Computed values

When CaSc2HfS6 (R3, #146) is calculated with r²SCAN, the electronic dielectric constant is 6.80, the ionic contribution to the dielectric constant is 12.9, the index of refraction (n) is 2.61, the linear birefringence is 0.021, the reflectivity below the band gap is 0.199 and the electronic polarizability is 35.0 Å³ per formula unit.

When the Zr(3d) photoemission peak of Zr3SnO8 (P-43m, #215) (reference: zirconium, in space group 194) is calculated with r²SCAN, the E_B measured from E_VBM is 179.66 eV, the core-level ΔE_b is 0.86 eV, the initial-state component of the XPS chemical shift is -1.17 eV and the final-state relaxation component of ΔBE is 2.03 eV.